ZnReTaMg (F-43m) by MACE-MPA-0 (machine-learned potential) → longitudinal speed of sound in a polycrystal 4.347 km/s, transverse speed of sound in a polycrystal 2.004 km/s, elastic Debye temperature 267.8 K
CuTa (R-3m) by r²SCAN → density of states within about 0.2 eV of the Fermi level 0.711 states/eV per atom, mean Fermi velocity 5.614 10⁵ m/s
Nb5Ni4Si4 (I4/m) by GGA-PBE → net moment 0.00 μB/atom
Al2ScYN4 (Pmm2), Pmm2 site ordering, fraction of unlike pairs = 62% by r²SCAN (remark: doubtful: it includes the strain energy of another functional's geometry) → energy relative to the Pmm2 order with 46% unlike pairs 102.0 meV/atom
MgSnO2 (P4mm) by MACE-MPA-0 (machine-learned potential) (remark: doubtful: it includes the strain energy of another functional's geometry) → energy of formation -1.93 eV/atom
C15 V2Ta, uniaxial strain ε = +1.6% along [111] by PET-OMat-S (machine-learned potential) → energy relative to the unstrained cell 1.202 meV/atom, uniaxial stress, positive in tension 1.653 GPa
weberite-type TaY3O7 (C2221) by GGA-PBEsol → energy of formation -3.53 eV/atom
L10 NiCu (P4/mmm) by GGA-PBE (remark: doubtful: it includes the strain energy of another functional's geometry) → energy of formation 0.08 eV/atom
ordered Sn0.125Si0.875 (Amm2) by CHGNet 0.3.0 (machine-learned potential) → lowest optical phonon at the zone centre (negative if imaginary) 38.77 cm⁻¹
Sr3SiSe (P3m1) by GGA-PBE (remark: doubtful) → hole mass (harmonic mean over directions) 0.553 m_e
ordered WS0.5Se1.5 (P3m1), -0.75% equibiaxial strain in (0001) by DFT-LDA → volume 18.6 Å³/atom
NiFe3 (Fm-3m), 9 GPa by GGA-PBEsol (remark: doubtful) → density of states within about 0.2 eV of the Fermi level 1.271 states/eV per atom
β-YPS (C2/m), -1.6% equibiaxial strain in (100) by MACE-MPA-0+D3(BJ) (machine-learned potential) → energy relative to the unstrained cell 3.786 meV/atom, mean in-plane stress, positive in tension -2.890 GPa
LuGaAl2O6 (R3) by MACE-MPA-0 (machine-learned potential) → elastic constant C44 88.53 GPa, Poisson's ratio (Hill average) 0.298, longitudinal speed of sound in a polycrystal 6.938 km/s, transverse speed of sound in a polycrystal 3.724 km/s, elastic Debye temperature 571.9 K
Ga2In2SeTe3 (Fmm2), +3% equibiaxial strain in (100) by RPBE (remark: doubtful) → mean electron mass 0.21 m_e
Ge4TiSnO8 (P2/m) by r²SCAN → calculated band gap 1.15 eV
Mo2WNb (Cmm2), uniaxial strain ε = +3% along [100] by GGA-PBE → lattice constant a 3.288 Å, lattice constant b 4.495 Å, lattice constant c 8.989 Å, density 11.71 g/cm³, mean distance to the nearest neighbour 2.749 Å, shortest distance from Nb to its first shell of neighbours 2.785 Å
Hg2Mg2SSeTe2 (P4mm) by rev-vdW-DF2 → calculated band gap 0.00 eV
Ti5SiN8 (I-4), uniaxial strain ε = -1% along [100] by AM05 → calculated band gap 1.06 eV
Bi2In2Ni3 (C2/m) by TPSS → density of states within about 0.2 eV of the Fermi level 0.519 states/eV per atom
CrTeO6 (P4/mbm) by r²SCAN → density 4.727 g/cm³, mean distance to the nearest neighbour 1.838 Å, lattice constant a 5.119 Å, lattice constant c 7.389 Å, mean distance from the Te site to its 6 nearest neighbours 1.887 Å
ordered InP0.25As0.75 (Pmm2), +2.4% equibiaxial strain in (001) by GFN1-xTB (tight binding) → lowest optical phonon at the zone centre (negative if imaginary) 21.59 cm⁻¹
SnTe5, sheet by GGA-PBEsol → density of states within about 0.2 eV of the Fermi level 0.425 states/eV per atom
Ni3CoGe2Si2 (Pm), uniaxial strain ε = +0.5% along [001] by PET-OMat-S (machine-learned potential) → volume 12.8 Å³/atom